| compound | symmetry | theory | bulk modulus B$_0$ [GPa] |
|---|---|---|---|
| C12H19NO3 | P1 | r2SCAN+rVV10 | 11 |
| Ru$_3$IrGa$_4$ intermetallic | Pmmm, No. 47 | DFT-r2SCAN | 231 |